With BEEF-vdW, we obtain for the niobium molybdenum silicide NbMoSi (P-62m) a V/N of 15.5 Å3/atom.
With r2SCAN, we obtain for K3H2F (Immm) (at 4.5 GPa) (remark: without LO-TO splitting) a maximum zone-center phonon frequency (no LO-TO splitting) of 842 cm-1.